First-principles data

* fcc nickel, zinc on a lattice site (ZnNi), 1/27 substitution: PBEsol density of states within about 0.4 eV of the Fermi level 1.500 states/eV per atom, spin polarisation near the Fermi level -60.34 %, net spin moment of the cell 14.53 μB, largest spin moment on one atom 0.609 μB
* Mg2Zn2S3Se (space group P3m1), neutral Mg-on-Zn antisite (next to 1 S and 3 Se), 32-atom cell, from the pure elements: PBE (remark: doubtful: it includes the strain energy of another functional's geometry) formation energy -1.08 eV